BiSbTe2Se, neutral Te antisite on the Se site (Te_Se) (next to 3 Sb) in a sheet, 20-atom cell by PBEsol+D3(BJ) (remark: doubtful) => ionization potential 5.17 eV
monoclinic Hf3SnS8 in P2/m, isolated sheet, 1 layer by rev-vdW-DF2 => ionization potential 6.69 eV
monoclinic Lu2Ge2O7 (110) in C2/m, 16.1 Å film by r2SCAN meta-GGA => ionization potential 7.07 eV
monoclinic Li4SeO5 (001) in C2/c, 11.6 Å film by HSE12s => ionization potential 6.97 eV
RbLiCd3O4 in Cm, (010) surface, 3.7 Å film by HSE06 hybrid DFT => ionization potential 4.23 eV
RbCrVCl6 in P312, (11-20) surface, 9.3 Å film by r2SCAN meta-GGA => ionization potential 5.37 eV
rhombohedral CrAlF6 (11-20) in R-3, 12.4 Å film by DFT-LDA => ionization potential 7.80 eV
WMoTe4, isolated sheet by vdW-DF3-opt2 => ionization potential 5.05 eV
Te2SeO7, isolated sheet by HSE06 hybrid DFT => ionization potential 9.03 eV
K3VO4 in I-42m, (100) surface, 8.3 Å film by BLYP => ionization potential 4.27 eV
monoclinic CaTiF6 (100) in C2/m, 4.1 Å film by HSEsol => ionization potential 10.59 eV
tetragonal Ba2AgSbO6 (100) in I4/m, 8.4 Å film by DFT (PBEsol) => ionization potential 5.56 eV
trigonal Mg2Al2Se3Te2 in P-3m1, isolated sheet, 2 layers by GAM => ionization potential 4.91 eV
monoclinic In3GaSe4 in Cm, isolated sheet, 2 layers by DFT-LDA (remark: doubtful) => ionization potential 5.72 eV
monoclinic Li3SbNi2O6 (010) in C2/m, 8.9 Å film by LDA+U => ionization potential 5.67 eV
orthorhombic CaO3 (010) in Aea2, 9.1 Å film by r2SCAN meta-GGA => ionization potential 5.31 eV